Simulation summary

We ran HSE06 on the Zr_{i} defect in 1T-zirconium disulfide (remark: further charges may be stable) and found that its (+/2+) double donor level above the valence band is 1.63 eV, its (+/2+) double donor level below the conduction band is 0.08 eV, its (0/+) donor level above the valence band is 1.69 eV and its (0/+) donor level below the conduction band is 0.02 eV.
We ran r2SCAN with HSE06 band edges on the V_{O} defect in ordered Hf0.875Ti0.125O2 [P1, no. 1] (site 1a at 0.36 0.12 0.3) (remark: further charges may be stable) and found that its (+/2+) double donor level above the valence band is 3.51 eV, its (+/2+) double donor level below the conduction band is 1.23 eV, its (0/+) donor level above the valence band is 3.66 eV and its (0/+) donor level below the conduction band is 1.09 eV.
When the P_{Se} defect in Ge4 Se9 [Pca21, no. 29] (site 4a at 0.18 0.54 0.81) is calculated with HSE06 (remark: further charges may be stable), the (-/+) transition level above the valence band is 0.98 eV and the (-/+) transition level below the conduction band is 1.38 eV.
When the (B_{Si}–C_{N}) defect complex in sinoite (disilicon dinitride oxide) is calculated with PBE0 (remark: B_Si–C_N can rearrange into a lower defect), the (-/0) acceptor level above the valence band is 1.85 eV and the (2-/-) double acceptor level above the valence band is 4.50 eV.